{"formula": "gaseous MoO", "case": "name: molybdenum monoxide", "xc": "binary-encounter-Bethe (BEB) theory on G0W0 levels//ωB97X-D3(BJ)", "remark": "not checked against measurements", "maximum total EI cross section [Å²]": 7.77, "energy of the electron-impact ionisation cross-section maximum [eV]": 70}
{"formula": "gaseous GeCpMe3", "case": "name: (cyclopentadienyl)trimethylgermane", "xc": "binary-encounter-Bethe (BEB) theory on Hartree-Fock orbitals with an ωB97M-V threshold", "remark": "this method missed its lab check", "maximum total EI cross section [Å²]": 23.2}
{"formula": "gaseous SiF(NH3)", "case": "name: amminefluorosilicon", "xc": "binary-encounter-Bethe (BEB) theory on G0W0 levels//ωB97X-D3(BJ)", "remark": "this method missed its lab check", "maximum total EI cross section [Å²]": 8.45}
{"formula": "gaseous GaMeCl", "case": "name: chloro(methyl)gallium", "xc": "binary-encounter-Bethe (BEB) theory on Hartree-Fock orbitals with an ωB97M-V threshold", "remark": "this method missed its lab check", "maximum total EI cross section [Å²]": 9.31}
{"formula": "gaseous GeCl2(NMe3)", "case": "name: dichloro(trimethylamine)germanium", "xc": "binary-encounter-Bethe (BEB) theory on G0W0 levels//ωB97X-D3(BJ)", "remark": "this method missed its lab check", "maximum total EI cross section [Å²]": 22.3}
{"formula": "gaseous AgF2", "case": "name: silver difluoride", "xc": "binary-encounter-Bethe (BEB) theory on G0W0 levels//ωB97X-D3(BJ)", "remark": "not checked against measurements", "maximum total EI cross section [Å²]": 7.51, "energy of the electron-impact ionisation cross-section maximum [eV]": 108}
{"formula": "gaseous TeCl(NH2)", "case": "name: amidochlorotellurium", "xc": "binary-encounter-Bethe (BEB) theory on G0W0 levels//ωB97X-D3(BJ)", "remark": "this method missed its lab check", "maximum total EI cross section [Å²]": 11.7}
{"formula": "gaseous PH(NMe2)", "case": "name: (dimethylamido)hydridophosphorus", "xc": "binary-encounter-Bethe (BEB) theory on Hartree-Fock orbitals with an ωB97M-V threshold", "remark": "this method missed its lab check", "maximum total EI cross section [Å²]": 11.7}